Simulation summary

According to r2SCAN meta-GGA, AuGa4 (Im-3m) has a volume per atom of 21.6 Å^3/atom.